Simulation summary

Q: What does GGA-PBEsol give for PtNiTe2 [R3m, #160] (-0.8% biaxial strain in the (0001) plane)?
A: The density of states within about 0.2 eV of the Fermi energy is 0.494 states/eV per atom, the average Fermi velocity is 7.083 10⁵ m/s, the strain energy per atom is 1.187 meV/atom and the mean in-plane stress (negative in compression) is -1.207 GPa.

Q: What does revTPSS give for W2CoNi [Pmmm, #47] (+0.75% biaxial strain in the (001) plane)?
A: The density of states within about 0.2 eV of the Fermi energy is 0.742 states/eV per atom and the average Fermi velocity is 3.683 10⁵ m/s.

Task: estimate the revPBE result for rutile VO2.
Answer: density of states within about 0.2 eV of the Fermi energy 0.507 states/eV per atom, spin polarization near the Fermi level 98.53 % and largest local spin magnetic moment μ_spin 0.954 μB

Q: What does GGA-PBEsol give for Ag2NiSn [Pmm2]?
A: The density of states within about 0.2 eV of the Fermi energy is 0.482 states/eV per atom.